- low-density a-InGaZnO4 (ρ = 5.53 g/cm³), O atom (bonded to 1 In, 1 Ga and 1 Zn; to 1 In, 1 Ga and 2 Zn without the defect; 2.55 Å from the defect) at an O vacancy (charge 0; the missing O was bonded to 2 In and 1 Ga; nearest metals In at 1.5 Å, In at 2.0 Å, Ga at 2.9 Å, Ga at 3.2 Å and In at 3.2 Å): r²SCAN (remark: not checked against measurements; a learned potential made the glass; with the core hole its sign may differ) initial-state O 1s binding-energy shift (relative to its element's mean in the defect-free film) 0.18 eV, initial-state O 1s binding-energy shift (relative to the same atom without the defect) -0.01 eV
- amorphous mixed oxide of indium, gallium and zinc in the atomic proportions 3:2:1, O atom (bonded to 1 In and 2 Ga; 3.53 Å from the defect) at an O vacancy (charge +2; the missing O was bonded to 2 In, 1 Ga and 1 Zn; nearest metals Zn at 2.5 Å, In at 2.8 Å, Ga at 2.8 Å, In at 3.3 Å and In at 3.5 Å): r²SCAN (remark: not checked against measurements; a learned potential made the glass; includes a lasting rearrangement of the glass; without the cell's charged background, about 0.2 eV higher per unit of positive charge; with the core hole its sign may differ) initial-state O 1s binding-energy shift (relative to its element's mean in the defect-free film) 0.17 eV, initial-state O 1s binding-energy shift (relative to the same atom without the defect) 0.11 eV
- amorphous mixed oxide of indium, gallium and zinc in the atomic proportions 2:1:1, O atom (bonded to 2 In and 2 Zn; 3.90 Å from the defect) at an O vacancy holding two H (charge +2; as one H on metal and a hydroxyl; the missing O was bonded to 2 In and 2 Zn; nearest metals Zn at 1.9 Å, In at 2.2 Å, In at 2.2 Å, Zn at 2.6 Å and Zn at 3.5 Å): r²SCAN (remark: not checked against measurements; a learned potential made the glass; without the cell's charged background, about 0.2 eV higher per unit of positive charge; with the core hole its sign may differ) initial-state O 1s binding-energy shift (relative to its element's mean in the defect-free film) 0.70 eV, initial-state O 1s binding-energy shift (relative to the same atom without the defect) 0.11 eV
- amorphous mixed oxide of indium, gallium and zinc in the atomic proportions 10:1:1, O atom (bonded to 3 In; 3.52 Å from the defect) at an O vacancy (charge 0; the missing O was bonded to 3 In; nearest metals In at 1.9 Å, In at 2.0 Å, In at 2.3 Å, In at 3.5 Å and In at 3.8 Å): r²SCAN (remark: not checked against measurements; a learned potential made the glass; it may ionize in a larger cell; with the core hole its sign may differ) initial-state O 1s binding-energy shift (relative to its element's mean in the defect-free film) -0.13 eV, initial-state O 1s binding-energy shift (relative to the same atom without the defect) 0.13 eV
- amorphous Ga-Zn oxide (Ga:Zn = 5:1), O atom (bonded to 3 Ga; 3.83 Å from the defect) at an O vacancy (charge +2; the missing O was bonded to 2 Ga and 1 Zn; nearest metals Ga at 2.0 Å, Zn at 2.4 Å, Ga at 2.9 Å, Ga at 3.0 Å and Ga at 3.1 Å): r²SCAN (remark: not checked against measurements; a learned potential made the glass; includes a lasting rearrangement of the glass; without the cell's charged background, about 0.2 eV higher per unit of positive charge; with the core hole its sign may differ) initial-state O 1s binding-energy shift (relative to its element's mean in the defect-free film) 0.92 eV, initial-state O 1s binding-energy shift (relative to the same atom without the defect) 0.35 eV
- amorphous Ga2O3, O atom (bonded to 3 Ga; 2.91 Å from the defect) at an O vacancy (charge +2; the missing O was bonded to 3 Ga; nearest metals Ga at 1.8 Å, Ga at 2.2 Å, Ga at 2.4 Å, Ga at 2.4 Å and Ga at 3.2 Å): r²SCAN (remark: not checked against measurements; a learned potential made the glass; includes a lasting rearrangement of the glass; without the cell's charged background, about 0.2 eV higher per unit of positive charge; with the core hole its sign may differ) initial-state O 1s binding-energy shift (relative to its element's mean in the defect-free film) 0.20 eV, initial-state O 1s binding-energy shift (relative to the same atom without the defect) 0.22 eV
- amorphous mixed oxide of indium, gallium and zinc in the atomic proportions 4:2:3, O atom (neighbours Zn at 1.93 Å (which has 3 O), Zn at 2.02 Å (4 O), In at 2.17 Å (4 O), In at 2.18 Å (5 O); 2.6 Å from the defect) at an O vacancy holding one H (charge +1; as H on metal; the missing O was bonded to 2 In and 1 Zn; nearest metals In at 2.0 Å, Zn at 2.1 Å, In at 2.1 Å, Ga at 3.5 Å and In at 3.5 Å): r²SCAN (remark: not checked against measurements; a learned potential made the glass; without the cell's charged background, about 0.2 eV higher per unit of positive charge; with the core hole its sign may differ) initial-state O 1s binding-energy shift (relative to its element's mean in the defect-free film) 0.75 eV, initial-state O 1s binding-energy shift (relative to the same atom without the defect) 0.68 eV
- non-crystalline In-Ga oxide of metal composition In:Ga = 3:1, O atom (bonded to 4 In; 2.94 Å from the defect) at an O vacancy (charge 0; the missing O was bonded to 2 In and 2 Ga; nearest metals Ga at 1.8 Å, In at 1.9 Å, Ga at 2.2 Å, In at 2.7 Å and Ga at 3.3 Å): r²SCAN (remark: not checked against measurements; a learned potential made the glass; it may ionize in a larger cell; with the core hole its sign may differ) initial-state O 1s binding-energy shift (relative to its element's mean in the defect-free film) 0.10 eV, initial-state O 1s binding-energy shift (relative to the same atom without the defect) -0.09 eV
- amorphous mixed oxide of indium, gallium and zinc in the atomic proportions 1:2:1, O atom (bonded to 2 Ga and 1 Zn; 3.94 Å from the defect) at an O vacancy (charge 0; the missing O was bonded to 1 Ga and 3 Zn; nearest metals Zn at 1.5 Å, Zn at 1.6 Å, Zn at 1.6 Å, Ga at 2.7 Å and In at 3.5 Å): r²SCAN (remark: not checked against measurements; a learned potential made the glass; with the core hole its sign may differ) initial-state O 1s binding-energy shift (relative to its element's mean in the defect-free film) 0.24 eV, initial-state O 1s binding-energy shift (relative to the same atom without the defect) -0.12 eV
- non-crystalline Ga-Zn oxide of metal composition Ga:Zn = 1:2, O atom (bonded to 4 Zn; 3.28 Å from the defect) at an O vacancy (charge 0; the missing O was bonded to 4 Zn; nearest metals Zn at 1.5 Å, Zn at 1.5 Å, Zn at 1.8 Å, Ga at 2.9 Å and Zn at 3.0 Å): r²SCAN (remark: not checked against measurements; a learned potential made the glass; with the core hole its sign may differ) initial-state O 1s binding-energy shift (relative to its element's mean in the defect-free film) -0.53 eV, initial-state O 1s binding-energy shift (relative to the same atom without the defect) -0.13 eV
- non-crystalline In-Zn oxide of metal composition In:Zn = 1:5, O atom (neighbours Zn at 1.97 Å (which has 4 O), Zn at 2.04 Å (4 O), Zn at 2.11 Å (4 O), In at 2.11 Å (5 O)), quenched structure 2, no defects: r²SCAN (remark: not checked against measurements; a learned potential made the glass) initial-state O 1s binding-energy shift (relative to its element's mean in the defect-free film) 0.58 eV
- a-In2O3, O atom (of a hydroxyl; neighbours In at 2.17 Å (which has 6 O), In at 2.35 Å (6 O); H at 0.995 Å; 0.99 Å from the defect) at interstitial H (charge +1; as a hydroxyl; nearest metals In at 2.4 Å, In at 2.4 Å, In at 2.8 Å, In at 2.9 Å and In at 3.3 Å): r²SCAN (remark: not checked against measurements; a learned potential made the glass; without the cell's charged background, about 0.2 eV higher per unit of positive charge; with the core hole its sign may differ) initial-state O 1s binding-energy shift (relative to its element's mean in the defect-free film) 0.40 eV, initial-state O 1s binding-energy shift (relative to the same atom without the defect) 0.64 eV